Computed values

Compound; Space group; Case; Method; Average screening-induced shift of the silicon 2p3/2 level [eV]
NiSc3Si3; C2/m; element: Si; DFT-r2SCAN; -0.33